Calculated properties

Within r2SCAN+rVV10, the reaction Al-N-H* + SiH2Cl2 → Al-N-SiH2Cl* + HCl (next cycle's ligand exchange; following N-H* + AlMe3 → N-AlMe2* + CH4 and then N-AlMe2* + NH3 → N-AlMe(NH2)* + CH4 and then N-AlMe(NH2)* + NH3 → N-Al(NH2)2* + CH4; the grafted Al is bonded to one N and two NH2 of the surface) on β-Si3N4(0001) surface with 6.0 NH2/nm² and 6.0 NH/nm² (1.50 nm² cell) is found to have an ε_HOMO of the product slab relative to the vacuum level after removal of any volatile product of -4.98 eV, a slab LUMO energy relative to vacuum after the reaction step (any gaseous product removed) of -1.13 eV and a change in slab dipole per cell along the outward normal from before to after the step, once any volatile product has left of -0.45 e Å.
Within r2SCAN+rVV10, the etch step (*Si)2(*SiBr)SiBr + MeOH(g) → (*Si)2(*SiBr)Si(OCH3) + HBr(g) (MeOH replacing Br) on Br/Si(100)-(2×1) with Br-Si-Si-Br dimers (1.18 nm² cell) (remark: its k-points omit Γ, so the gap may be too wide) is found to have a slab HOMO energy vs. vacuum before the reaction step of -5.95 eV, an energy of the lowest unoccupied state of the initial slab, referenced to vacuum of -4.47 eV, a position of the slab's highest occupied electronic level after the step and loss of any gaseous product (vacuum level set to zero) of -5.72 eV and a lowest unoccupied energy level of the slab relative to vacuum after the reaction step and removal of any gaseous product of -4.24 eV.
Within r2SCAN+rVV10, the etch step (*O)3SiF + H2O(g) → (*O)2SiF(OH) + *OH (H2O breaking the Si-O back bond) on a-SiO2 (1.4 free OH nm⁻²) (at the Si that starts bonded to F at 1.58, O at 1.63, O at 1.63 and O at 1.65 Å, whose 1.65 Å bond breaks, 1.45 nm² cell) (remark: one patch of a glass that a learned potential made; one site of one small amorphous model; the surface is metastable, as it has a lower form) is found to have a slab HOMO energy vs. vacuum before the reaction step of -8.04 eV, an energy of the lowest unoccupied state of the initial slab, referenced to vacuum of -2.21 eV and a change Δp in the outward component of the cell's electric dipole moment from the starting surface to the activated complex of 0.19 e Å.
Within r2SCAN+rVV10, the reaction O-H* + AlH3(NMe3) → O-AlH2(NMe3)* + H2 (first ligand exchange) on hydroxylated α-Al2O3(0001), with 15.3 bridging OH per nm² (1.37 nm² cell) is found to have a slab HOMO energy vs. vacuum before reaction of -5.57 eV, an E_LUMO of the slab vs. vacuum (before the step) of -0.60 eV, an ε_HOMO of the product slab relative to the vacuum level after removal of any volatile product of -5.18 eV and a slab LUMO energy relative to vacuum after the reaction step (any gaseous product removed) of -0.36 eV.
Within r2SCAN+rVV10, the reaction O-AlMe(OiPr)* + H2O → O-Al(OH)(OiPr)* + CH4 (co-reactant's ligand exchange; following O-H* + AlMe2(OiPr) → O-AlMe(OiPr)* + CH4; the grafted Al is bonded to two O and one OH of the surface) on hydroxylated m-ZrO2(001) with 7.5 bridging OH per nm² (1.07 nm² cell) is found to have a slab HOMO energy vs. vacuum before reaction of -6.41 eV, an E_LUMO of the slab vs. vacuum (before the step) of -2.67 eV, an ε_HOMO of the product slab relative to the vacuum level after removal of any volatile product of -6.44 eV and a slab LUMO energy relative to vacuum after the reaction step (any gaseous product removed) of -2.12 eV.
The etch step (*Ge)(*GeH)Ge(OH)2 + H2O(g) + NH3(g) → (*Ge)Ge(OH)3 + *GeH2 + NH3(g) (H2O breaking the Ge-Ge chain bond, with NH3 as the proton's relay; once the site has reacted with 1 H2O) on hydrogen-terminated germanium (110) with one Ge-H bond per top-layer atom (1.36 nm² cell) was studied in r2SCAN+rVV10 (remark: its k-points omit Γ, so the gap may be too wide), where its slab HOMO energy vs. vacuum before the reaction step equals -5.01 eV, its energy of the lowest unoccupied state of the initial slab, referenced to vacuum equals -2.98 eV and its position of the slab's highest occupied electronic level after the step and loss of any gaseous product (vacuum level set to zero) equals -4.91 eV.
Within r2SCAN+rVV10, the etch step *Al + *NH2 + HCl(g) → *Al-Cl + NH3(g) (HCl turning NH2 into NH3; once the site has reacted with 1 HCl) on (10-10) face of AlN with one F adsorbed on each topmost Al site and one H on each topmost N site (0.93 nm² cell) is found to have a slab HOMO energy vs. vacuum before the reaction step of -8.75 eV and an energy of the lowest unoccupied state of the initial slab, referenced to vacuum of -3.49 eV.
Within r2SCAN+rVV10, the etch step F2(g) → F (on a further Ge and a further Ge) + F (on the site's own Ge), with the surface's Ge-Ge and Ge-F parted, and Ge-F formed (the first reaction of F2 near the Ge-Ge back bond of (*Ge)(*Si)GeF2; once the site has reacted with 1 F2) on (100) surface of Si0.5Ge0.5 in the 2×1 reconstruction with one F at each end of every dimer (at a site with one Ge that starts bonded to F at 1.72, F at 1.78, Si at 2.40 and Ge at 2.43 Å, 1.22 nm² cell) (remark: its k-points omit Γ, so the gap may be too wide; one random arrangement of the alloy) is found to have a slab HOMO energy vs. vacuum before the reaction step of -7.05 eV and an energy of the lowest unoccupied state of the initial slab, referenced to vacuum of -5.56 eV.